First-principles data

rev-vdW-DF2 predicts that the bond-breaking step MoOF₄* → MoF₄* + O* on zinc-precovered molybdenum (110), 14.3 Zn nm⁻² (1.12 nm² cell) (remark: this method missed its lab check on clean surfaces' barriers; DFT didn't follow the whole path; it binds differently on the clean surface) has an energy of the transition state less that on the clean surface, both relative to the gas of 3.97 eV.

RPBE//rev-vdW-DF2 gives the reaction Ru(cymene)(chd)* → Ru(cyclo[C(C(CH3)2)CHCHC(CH3)CHCH])(chd)* + H* on Ru(0001) precovered with 5.7 CO per nm² (1.59 nm² cell, chd: 1,3-cyclohexadiene, cymene: p-cymene) an energy of the transition state less that on the clean surface, both relative to the gas of 1.31 eV.

optB88-vdW//rev-vdW-DF2 predicts that the reaction Rh(C2H4)2(Cp)* + O* → Rh(cyclo[CCHCHCHCH])(C2H4)2* + OH* on Rh(211) precovered with 7.9 O per nm² (1.78 nm² cell) (remark: the same calculation in rev-vdW-DF2 missed its lab check on clean surfaces' barriers; the layer rearranges into a higher form than its reference, and a lower one may exist; the clean surface's cell may differ in width) has an energy of the transition state less that on the clean surface, both relative to the gas of 2.51 eV.

optB88-vdW//rev-vdW-DF2 predicts that Ir(CH₂CHCH₂)(CO)₃(ads) → Ir(CH₂CHCH)(CO)₃(ads) + H(ads) on Ir(111) at a CH₂CHCH₂ precoverage of 3.1 nm⁻² (1.61 nm² cell) (remark: the same calculation in rev-vdW-DF2 missed its lab check on clean surfaces' barriers; the barrier may be far too high, as the path may not begin at the reactant's lowest pose; it binds differently on the clean surface) has an energy of the transition state less that on the clean surface, both relative to the gas of 1.07 eV.